compound & case & method & density of states within about 0.4 eV of the Fermi level [states/eV per atom] \\
\hline
H-phase AlTi$_{2}$N & Rh on the Al site, x_Rh = 25% & N12 & 0.543 \\